DFT results

TiAl3-type InPd$_3$ (I4/mmm), uniaxial ε_[100] = +3%, ε$_⊥$ = 0 by TASK -> D(E) averaged from about 0.2 eV below to about 0.2 eV above E$_F$ 0.342 states/eV per atom, average band velocity magnitude at E$_F$ 7.586 10⁵ m/s
ordered SnS$_{0.4}$Se$_{0.4}$Te$_{0.2}$ (R3m), +1.6% biaxial (10$\bar{1}$0) strain at constant perpendicular cell length by HSE06 -> average distance from each atom to its closest neighbor 2.858 angstrom, shortest S–X distance (X in the first shell) 2.775 angstrom, largest S–ligand distance in the first coordination shell 3.207 angstrom
InCo$_2$Fe (P4/mmm) by PBEsol -> crystal density 9.351 g/cm³, average distance from each atom to its closest neighbor 2.555 angstrom, unit cell dimension a 4.084 angstrom, lattice constant c 3.072 angstrom, average of the 14 shortest interatomic distances from the In site 2.724 angstrom
Pd$_5$Pt$_2$Fe$_3$ (P4/mmm), constrained to the Fe$_3$Pt$_2$Ni$_5$ lattice by PBEsol -> average distance from each atom to its closest neighbor 2.484 angstrom, average of the 12 shortest interatomic distances from the Pd site 2.552 angstrom